Simulation summary

## germanium (Ge) [Fd-3m, no. 227], Ge primary knock-on atom (PKA), bonded to 4 Ge, 144-atom cell at 0 K, kicked along [-1 -0.32 -0.49], 54° from pointing at a bonded neighbour, on a line that passes 0.6 Å from the Ge atom 4.7 Å ahead, one trajectory after a recoil of 14.3 eV
r2SCAN results
remark: not checked against measurements
stored energy E_stored of the displacement damage after structural relaxation: 6.01 eV